Computed values

| Formula | Symmetry | Theory | Result |
|---|---|---|---|
| rubidium rhenium arsenide RbRe3As2 | #12 | r²SCAN | theoretical density 10.39 g/cm^3; cohesive energy 5.08 eV per atom; electronic density of states at the Fermi level N(E_F) 0.32 per eV per atom |
| Ba3Ir2Ga | P4/mmm | r²SCAN | theoretical density 6.98 g/cm^3; E_hull (compound itself excluded from the hull) 291 meV atom⁻¹; cohesive energy 3.99 eV per atom; electronic density of states at the Fermi level N(E_F) 0.49 per eV per atom |